{"formula": "bare α-Al2O3(0001)", "case": "surface Al atom (bonded to 3 O, and to F of the adsorbate; 0.6 Å above the adsorbate-free surface's top heavy atom) beside intact adsorbed MoF6, coverage 0.73 per nm²", "xc": "r²SCAN+rVV10", "remark": "partly dissociated, with a bond stretched by over 18%; at best metastable, as a reacted form is lower; a bond of the surface opens", "smallest bond length d(Al–O) [Å]": 1.69, "longest Al–O bond length [Å]": 1.92, "d(Al–F_ads) [Å]": 1.72}